Computed values

crystal  space group  system  functional  remark  result
CaLa₂Te₃  P-3m1  (10-10)-oriented surface, 15.5 Å thick film  BLYP  -  DOS within ~0.2 eV of EF 0.726 states/eV per atom
MgPbSe₂  R3m  (11-20)-oriented surface, 6.0 Å thick film  r²SCAN  -  valence band maximum below the vacuum level 5.22 eV
tin ditelluride  P6₃mc  substitutional S impurity at the Te site (site 1 of 2), substitution level 1/16  HSE06  doubtful: it includes the strain energy of another functional's geometry  ΔE_sub -0.14 eV
TaFeSi  Pnma  (100)-oriented surface, 9.2 Å thick film  r²SCAN+rVV10  -  DOS within ~0.2 eV of EF 0.667 states/eV per atom; spin polarisation in the vicinity of the Fermi level 10.99 %; largest local magnetic moment (spin contribution) 2.571 Bohr magnetons
MgLuAlO4  R3m  (11-20) surface, 8.4 Å film  HISS  -  computed VBM–CBM gap 5.63 eV
FrLuSe₂  R-3m  (11-20)-oriented surface, 8.2 Å thick film  HSE12s  -  valence band maximum below the vacuum level 4.68 eV
MgFe₆Ge₄  R-3m  -  GGA-PBEsol  -  DOS within ~0.4 eV of EF 0.887 states/eV per atom; spin polarisation in the vicinity of the Fermi level -47.26 %; Hill-averaged shear modulus GH 62.32 GPa; Hill Young's modulus EH 163.9 GPa; C11 265.2 GPa; C12 112.5 GPa
ordered Cs₀.₅Rb₀.₅Ag₃TeS  Cm  -  mBEEF  -  hole eff. mass (directional harmonic avg.) 0.707 m₀
Al2BiSbO8  Cmmm  neutral Al vacancy, 24-atom cell  PBEsol+SOC  -  net spin magnetic moment per cell 2.957 Bohr magnetons; largest local magnetic moment (spin contribution) 0.482 Bohr magnetons; maximum on-site orbital magnetic moment (absolute value) 0.003 Bohr magnetons
Sc₄InSnC₂  P-6m2  substitutional La impurity at the Sc site (site 1 of 2), substitution level 1/16  r²SCAN  -  unit cell dimension a 3.403 Å; lattice constant c 15.16 Å; average distance from the dopant site to its 3 nearest neighbors 2.550 Å; volumetric strain based on volume per atom 3.430 %
Zr2TiMo3N6  P312  -  r²SCAN+D3(BJ)  -  DOS within ~0.4 eV of EF 0.331 states/eV per atom
ordered Hf₀.₅Zr₀.₂₅Ti₀.₂₅Se₂  C2/m  sheet, layer number N = 1  HLE17  -  valence band maximum below the vacuum level 7.04 eV
Fe6PdNi5  Cmmm  neutral Fe vacancy (next to 4 Fe, 6 Ni and 2 Pd), 36-atom cell  r²SCAN  -  average outward displacement of the defect's nearest neighbors -0.044 Å; greatest distance moved by any host atom 0.118 Å
FeCo₃  I4/mmm  -  PET-OMat-S (machine-learned potential)  -  volume 11.1 Å³/atom
wolframite-type nickel(II) molybdate  -  substitutional Zn impurity at the Ni site, substitution level 1/4  GGA-PBEsol  not the ground state  net spin magnetic moment per cell 6 Bohr magnetons; largest local magnetic moment (spin contribution) 1.480 Bohr magnetons
AgAuAl  Fmm2  -  EAM (force field)  -  mixing energy relative to Au₂Al and Ag₂Al in the I4/mmm structure 3.557 meV/atom
TaCo₆Ge₆  P6/mmm  (10-11)-oriented surface, 7.5 Å thick film  HSE06  doubtful: it includes the strain energy of another functional's geometry  surface formation energy 1.84 J/m²
Ca₃CoRhO₆  R-3c  neutral Co vacancy, 44 atoms/cell  GGA-PBEsol  doubtful: the run may have ended in a false, metastable or unconverged electronic or spin state  DOS within ~0.4 eV of EF 0.542 states/eV per atom; spin polarisation in the vicinity of the Fermi level -35.41 %
TiRh₂  Pnma  (010)-oriented surface, 8.2 Å thick film  HSE06  -  work function Φ 4.25 eV
Sc₅PdNi₄  P4/mmm  (110)-oriented surface, 8.9 Å thick film  r²SCAN+rVV10  -  DOS within ~0.2 eV of EF 0.646 states/eV per atom
Zr2Ti3Ge4  P21/c  -  HISS  -  DOS within ~0.4 eV of EF 0.453 states/eV per atom
europium(III) vanadate  -  (001) film, ~11 Å thick, outermost O replaced by S  GGA-PBEsol  -  mean nearest-neighbour distance 1.906 Å; thickness between the outermost atoms 11.68 Å; dNN between a substituted site and the rest of the film 2.230 Å
Zr₄C₂SO  C2/m  -  SevenNet-l3i5 (machine-learned potential)  -  volume 14.3 Å³/atom
InMnF₃  C2/m  -  HSE06  not the ground state  largest local magnetic moment (spin contribution) 4.397 Bohr magnetons